First-principles data

r²SCAN+rVV10 predicts that a Pca2_1 HfO2 (110) slab in vacuum (5 cation layers) (polar axis along c, clean surfaces) (remark: not checked against measurements) has a surface stress along the cell's 5.04 Å edge (positive if tensile) of -1.83 N/m, a surface stress perpendicular to the cell's 5.04 Å edge (positive if tensile) of 3.76 N/m and a magnitude of the shear surface stress along the cell's 5.04 Å edge of 0.78 N/m.